| Compound | Symmetry | Functional | Permittivity at 633 nm (ε1) | Permittivity at 633 nm (ε2) |
|---|---|---|---|---|
| Sc12MoC7 | R-3 | r²SCAN | 2.1 | 12 |